Task: estimate the r²SCAN result for migration of the hydrogen interstitial in iridium dioxide (space group P4_2/mnm, No. 136) (remark: not checked against measurements).
Answer: diffusion barrier along [001] without ZPE correction 0.94 eV and ZPE-corrected diffusion barrier along [001] 0.79 eV